Simulation summary

crystal & space group & case & lab value & theory & remark & result \\
\hline
KGaF4 & I-4m2 & - & - & revPBE & - & reciprocal of the direction-averaged inverse hole effective mass 4.475 mₑ \\
C5 Si4 Sn1 & I-4m2, #119 & - & - & GFN1-xTB (tight binding) & - & reciprocal of the direction-averaged inverse hole effective mass 0.791 mₑ; modulus of rigidity (Hill average) 119.7 GPa; Young's modulus (Voigt–Reuss–Hill average) 298.4 GPa; elastic stiffness constant C11 409.0 GPa; elastic stiffness constant C12 57.38 GPa \\
As1 In2 P1 & P3m1, #156 & - & - & DFT (PBE) & doubtful: the gap is so narrow that the bands may be inverted & reciprocal of the direction-averaged inverse hole effective mass 0.068 mₑ \\
Br2 F1 Rb1 & P4/mmm, #123 & - & - & DFT (PBE) & - & reciprocal of the direction-averaged inverse hole effective mass 1.905 mₑ \\
β-trigermanium tetranitride & - & ε_[0001] = -1%, uniaxial & - & DFT (PBE) & doubtful & reciprocal of the direction-averaged inverse hole effective mass 3.810 mₑ \\
8H-ZnS & P63mc & -1% biaxial strain in the (10-10) plane & unstrained ZnS (phase not stated): hole mass = 0.59 m_e & RPBE+D3 & - & reciprocal of the direction-averaged inverse hole effective mass 0.413 mₑ \\
Cd2 Pb1 S2 Se1 & P3m1, #156 & - & - & DFT (PBEsol) & - & reciprocal of the direction-averaged inverse hole effective mass 0.598 mₑ \\
MgZnSe2 & P-4m2 & - & - & optB88-vdW & - & reciprocal of the direction-averaged inverse hole effective mass 0.323 mₑ \\
Ge1 P2 Si1 & P3m1, #156 & - & - & DFT-LDA & doubtful & reciprocal of the direction-averaged inverse hole effective mass 0.471 mₑ \\
cubic PbTiO3 & Pm-3m & - & - & rev-vdW-DF2 & - & reciprocal of the direction-averaged inverse hole effective mass 0.439 mₑ \\
S1 Se2 Zn3 & P3m1, #156 & ε_[1-100] = +1%, uniaxial & - & DFT (PBEsol) & - & reciprocal of the direction-averaged inverse hole effective mass 0.257 mₑ; strain energy 0.492 meV per atom; uniaxial stress σ (positive in tension) 0.839 GPa \\
Ga4 In4 S1 Se7 & P3m1, #156 & under 8 GPa pressure & - & DFT-LDA & - & reciprocal of the direction-averaged inverse hole effective mass 0.278 mₑ \\
Mg3 O8 Zn5 & Pm, #6 & ε_[001] = +1%, uniaxial & - & r2SCAN meta-GGA & - & reciprocal of the direction-averaged inverse hole effective mass 0.952 mₑ; strain energy 0.476 meV per atom; uniaxial stress σ (positive in tension) 1.235 GPa \\
B1 N4 Sc3 & Pm, #6 & - & - & LAK & - & reciprocal of the direction-averaged inverse hole effective mass 3.816 mₑ \\
Ba2ZrSnO6 & P4/mmm & -0.5% biaxial strain in the (001) plane & - & rSCAN & - & reciprocal of the direction-averaged inverse hole effective mass 1.287 mₑ \\
ZnSc2GeO6 & P-6m2 & - & - & DFT (PBEsol) & - & reciprocal of the direction-averaged inverse hole effective mass 0.888 mₑ \\
tungsten(IV) selenide & - & free-standing 2D crystal & - & DFT (PBEsol) & - & reciprocal of the direction-averaged inverse hole effective mass 0.442 mₑ \\
Ag1 Au1 Br2 & P3m1, #156 & using the AgAuI2 cell parameters & - & PBE+D3(BJ) & doubtful & reciprocal of the direction-averaged inverse hole effective mass 4.956 mₑ \\
Al1 N4 Sc2 Y1 & I4/mmm, #139 & - & - & LAK & - & reciprocal of the direction-averaged inverse hole effective mass 0.409 mₑ \\
SnGeO2 & Pmc21 & - & - & MS2 & - & reciprocal of the direction-averaged inverse hole effective mass 0.543 mₑ \\
Sc5In3N8 & Pmm2 & +2.4% uniaxial strain along [010] & - & DFT (PBE) & doubtful & reciprocal of the direction-averaged inverse hole effective mass 0.597 mₑ \\
Hf1 O8 Zr3 & I-42m, #121 & ε_[001] = +0.5%, uniaxial & - & DFT (PBE) & doubtful & reciprocal of the direction-averaged inverse hole effective mass 1.299 mₑ \\
Nb1 O6 Pb2 Sc1 & Pmm2, #25 & - & - & MS2 & doubtful & reciprocal of the direction-averaged inverse hole effective mass 0.538 mₑ \\
B1 rubidium fluoride & - & (110) in-plane biaxial strain of -2% & - & DFT (PBE) & doubtful & reciprocal of the direction-averaged inverse hole effective mass 2.998 mₑ \\